| Compound | Case | Method | Remark | Result |
|---|---|---|---|---|
| an isolated pair of neutral Ni and I atoms | lowest electronic state found, head-on collision, by centre-of-mass energy | scalar-relativistic r2SCAN | not checked against measurements | minimum approach distance at an energy of 1 eV 1.785 Å; minimum approach distance at an energy of 3 eV 1.708 Å; minimum approach distance at an energy of 10 eV 1.551 Å; minimum approach distance at an energy of 30 eV 1.346 Å; minimum approach distance at an energy of 100 eV 1.090 Å; minimum approach distance at an energy of 300 eV 0.868 Å |
| Al-doped ferroelectric HfO$_2$ (Pca21, 6.25% cation substitution, 1.56% of O sites vacant for charge compensation) with dopants filling adjacent (001) cation planes one after another | stress-free, Hf30Al2O63 cell, uniform polarization reversal through the tetragonal structure | r2SCAN+rVV10 | this method missed its lab check; the tetragonal structure is distorted; real films switch at far lower fields | ideal coercive field from the steepest point of the switching energy profile, forward 15.5 MV/cm; ideal coercive field from the steepest point of the switching energy profile, backward 9.0 MV/cm |